Compound	Symmetry	System	Theory	Remark	Result
YB	Cmcm	neutral H_i, 36 atoms/cell	HSE06	-	N(E) within ~0.4 eV of E_F 0.505 states/eV per atom
CoNiZn2	Fm-3m	(1 1 0)-oriented surface, t_film = 4.0 Å	rVV10+SOC	-	N(E) within ~0.2 eV of E_F 1.151 states/eV per atom; max. atomic spin moment m_s 1.011 μB; highest atom-resolved orbital moment m_L in absolute value 0.083 μB
ScOsGe	P-62m	-	PBEsol	-	N(E) within ~0.2 eV of E_F 0.287 states/eV per atom
Rb4Mg4BiAs3	I4mm	-	SCAN+rVV10	-	CBM effective mass 0.13 mₑ
TlMnAsI6	P312	(11-20)-oriented surface, t_film = 11.0 Å	PBEsol	-	surface energy per unit area 0.1 J/m²
La3Pt4Ge2Si2	Immm	neutral La_i, 33-atom host supercell, chemical potentials taken from the elemental phases	r2SCAN	-	E_f 3.4 eV
CeAu4Zn2	I4/mmm	(1 0 0)-oriented surface, t_film = 3.5 Å	r²SCAN+SOC	doubtful: it includes the strain energy of another functional's geometry	surface energy per unit area 1.2 J/m²
Cd2Hg3STe4	Cm	(0 1 0)-oriented surface, t_film = 4.5 Å	r²SCAN+D4	doubtful: it includes the strain energy of another functional's geometry	surface energy per unit area 0.2 J/m²
BaSrGa2Al2	P4mm	neutral V_Ga (site 2 of 2), 24 atoms/cell	r2SCAN	-	N(E) within ~0.4 eV of E_F 0.404 states/eV per atom
Sc2ZnSnN4	Pm	neutral Sn vacancy, 32-atom cell, from the pure elements	PET-OMat-S (machine-learned potential)	-	E_f 6.7 eV
Y3Pt2Zn9	C2/m	neutral V_Zn (8-fold site), 28-atom host supercell, chemical potentials taken from the elemental phases	r²SCAN+SOC	doubtful: it includes the strain energy of another functional's geometry	E_f 1.4 eV
TiNb2Pt	P42/mmc	Fe substituting for Pt, 1 in 8	HSE06	-	N(E) within ~0.4 eV of E_F 0.487 states/eV per atom
wolframite-type InVO4	-	Bi_In, on 1 of 4 sublattice sites	r²SCAN+rVV10	-	substitutional energy 1.4 eV
Ca3Y	P4/nmm	neutral Ca vacancy (site 2 of 3), 32-atom cell	HSE06	-	N(E) within ~0.4 eV of E_F 0.998 states/eV per atom
TiRh3In2	P4/mmm	-	r2SCAN	-	atomic volume 16 Å³ per atom
Sc2Pt2In	P4/mbm	-	HSE06	-	calculated VBM–CBM gap 0.0 eV
Ta2WSn	Ama2	-	MACE-MPA-0 (machine-learned potential)	-	shear modulus (VRH average) 76.55 GPa; Young's modulus (Voigt–Reuss–Hill average) 207.2 GPa; largest normal-mode wavenumber at the simulation cell's Brillouin-zone center 164.5 cm-1; mixing enthalpy with respect to Pm-3n W3Sn and Pm-3n Ta3Sn -65.46 meV atom⁻¹; VRH Poisson's ratio 0.353; v_L (polycrystal) 4.680 km s⁻¹
Ta4Ir4Al7Pb	C2/m	far configuration	r2SCAN	doubtful	E_int of the pair (< 0 for attraction) -0.019 eV
ThPt2	I4/mmm	(0 0 1)-oriented surface, t_film = 7.2 Å	r2SCAN	-	surface energy per unit area 1.2 J/m²
VW2Si6	C222	-	r²SCAN+SOC	-	N(E) within ~0.4 eV of E_F 0.263 states/eV per atom
Au3CuSn3	R-3	-	r2SCAN	-	mass per unit volume 10.84 g cm⁻³; mean nearest-neighbour (NN) spacing 2.718 Å; lattice parameter along the a axis 7.892 Å; c 17.23 Å; average distance between Cu and its 12 nearest neighbours 3.039 Å
Cd5S2Se3	R3m	(11-20)-oriented surface, t_film = 8.5 Å	rev-vdW-DF2	doubtful: it includes the strain energy of another functional's geometry	surface energy per unit area 0.4 J/m²
Ca2GaAl	Cmcm	In_Al, on 1 of 8 sublattice sites	r2SCAN	-	N(E) within ~0.4 eV of E_F 0.561 states/eV per atom
AgSn5	Cmmm	(0 1 0)-oriented surface, t_film = 14.7 Å	r2SCAN	doubtful	N(E) within ~0.2 eV of E_F 0.449 states/eV per atom